Simulation summary

| Compound | Theory | Remark | Result |
|---|---|---|---|
| film of HfSi2(010) on Cu(111), coincidence cell 3 | r2SCAN+rVV10 | - | work per unit area to separate the interface into two free surfaces 3.22 J m⁻²; minimum interfacial distance 2.25 angstrom; ΔΦ (HfSi2 relative to Cu) -0.554 eV |
| film of WS2(0001) on orthorhombic perovskite BaTiO3(100) | r2SCAN+rVV10 | - | work per unit area to separate the interface into two free surfaces 0.519 J m⁻²; minimum interfacial distance 2.83 angstrom; interfacial dipole -0.318 eV |
| polar orthorhombic ZrO2(100) with a ZrGeO4(001) overlayer | r2SCAN+rVV10 with HSE06 band edges | - | valence band offset of ZrGeO4 with respect to ZrO2 -0.381 eV; conduction band offset of ZrGeO4 with respect to ZrO2 -0.0593 eV |
| P63/mmc Ta4AlC3(0001) on Pcca BiGaO3(001) | r2SCAN+rVV10 | this method failed a lab check: work of separation | work per unit area to separate the interface into two free surfaces 2.25 J m⁻² |
| P4/mmm CoPt(001) on Pbca ZnAs(100) | r2SCAN+rVV10 | - | minimum interfacial distance 2.31 angstrom; interfacial dipole 0.00310 eV |
| CdCl2/In2Se3-oct van der Waals heterostructure | HSE06 with r2SCAN's spin-orbit shift | - | calculated band gap of In2Se3-oct 1.50 eV; calculated band gap of CdCl2 5.39 eV |
| TiO2(110) [P4_2/mnm] with a t-ZrO2(100) overlayer | r2SCAN+rVV10 with HSE06 band edges | - | valence band offset of ZrO2 with respect to TiO2 -0.568 eV; conduction band offset of ZrO2 with respect to TiO2 1.75 eV |
| R-3c GaF3(10-11) on Fm-3m BaSe(100), fit 2 | r2SCAN+rVV10 | - | work per unit area to separate the interface into two free surfaces 0.976 J m⁻²; minimum interfacial distance 2.31 angstrom; interfacial dipole 2.24 eV |
| film of WTe2(001) on SrHBr(001) | r2SCAN+rVV10 | - | minimum interfacial distance 3.74 angstrom; interfacial dipole 0.0218 eV |
| film of Sn(100) on Pd2B(101) | r2SCAN+rVV10 | - | work per unit area to separate the interface into two free surfaces 2.06 J m⁻²; minimum interfacial distance 2.68 angstrom; ΔΦ (Sn relative to Pd2B) -1.16 eV |
| film of InF3(10-14) on CuGaS2(110), coincidence cell 2 | r2SCAN+rVV10 | - | work per unit area to separate the interface into two free surfaces 1.03 J m⁻²; minimum interfacial distance 1.86 angstrom; interfacial dipole 1.45 eV |
| R-3m KErTe2(0001) on P-3m1 TiS2(0001) | r2SCAN+rVV10 with HSE06 band edges | 4f levels left out | valence band offset of KErTe2 with respect to TiS2 0.565 eV; conduction band offset of KErTe2 with respect to TiS2 1.60 eV |